First-principles data

Q: What does r²SCAN give for ordered Mg₀.₇₅Cd₀.₂₅O (space group P4̄3m)?
A: The mass per unit volume is 4.023 g cm⁻³, the mean NN distance is 2.009 Å, the a-axis length is 4.686 Å and the average Cd-site bond length (4 nearest neighbors) is 2.179 Å.

Q: What does HSE06 give for Sn4SiGe5 (space group Cm)?
A: The E_form is 0.07 eV atom⁻¹.

Q: What does LDA give for Al₂SnSe (space group I4̄2d)?
A: The m_e* is 0.07 m_e.

Task: estimate the r²SCAN result for Ba₄O₃ (space group P4̄3m).
Answer: wavenumber of the lowest-lying optical phonon at the Brillouin zone centre (negative if imaginary) 75.20 1/cm

Task: estimate the AM05 result for LaTlO₃ (space group P6₃/mmc).
Answer: wavenumber of the lowest-lying optical phonon at the Brillouin zone centre (negative if imaginary) -69.56 1/cm

Q: What does LDA give for F (space group P63/m) (at 4 GPa)?
A: The wavenumber of the lowest-lying optical phonon at the Brillouin zone centre (negative if imaginary) is -137.3 1/cm.

Q: What does HSE06 give for Nb2Ti3Mn (space group R-3m)?
A: The C44 is 73.20 GPa, the isotropic Poisson ratio (VRH) is 0.290, the longitudinal wave velocity of the polycrystalline aggregate is 6.402 km s⁻¹, the transverse elastic wave velocity in the polycrystal is 3.482 km s⁻¹ and the Debye temperature Θ_D from the average sound velocity is 458.5 K.

Task: estimate the PET-OMat-S+D3(BJ) (machine-learned potential) result for Hf3Se3S2Te (space group P1).
Answer: E_form -1.37 eV atom⁻¹

Q: What does HSE06 give for Cs₂MoOBr₅ (space group I4mm) (+3% equibiaxial strain in (001))?
A: The magnetic moment per atom is 0.11 Bohr magnetons per atom.

Task: estimate the PET-MAD-S 1.6 (machine-learned potential) result for Rb₃OI (space group Pm3̄m).
Answer: volume 34.6 Å3/atom

Task: estimate the GGA-PBEsol result for Ca2SnSe3 (space group P-3m1) (remark: without LO-TO splitting).
Answer: highest phonon wavenumber at q = 0 (without LO–TO splitting) 246 1/cm

Task: estimate the HSE06 result for A15 V₃Ge (space group Pm3̄n) (+1.2% shear, axes [001] and [110]).
Answer: DOS near E_F (about ±0.2 eV) 0.967 states/eV per atom, E(ε) − E(0) -0.348 meV per atom and τ_shear 0.209 GPa

Task: estimate the DD-RSH-CAM result for Cs2Li4LaAcAs4 (space group C2/m).
Answer: calculated bandgap energy 1.73 eV

Q: What does r²SCAN give for GeS₂ (space group P3₁21) (-0.75% equibiaxial strain in (0001))?
A: The E(ε) − E(0) is 0.548 meV per atom and the average in-plane normal stress (+ tensile, − compressive) is -0.515 GPa.

Task: estimate the GGA-PBEsol result for BAlNAs (space group R3m) (remark: without LO-TO splitting).
Answer: highest phonon wavenumber at q = 0 (without LO–TO splitting) 991 1/cm

Q: What does GGA-PBEsol give for ZnTiF6 (space group Fm-3m) (+3% biaxial strain in the (001) plane, other dimensions held) (remark: without LO-TO splitting)?
A: The highest phonon wavenumber at q = 0 (without LO–TO splitting) is 621 1/cm.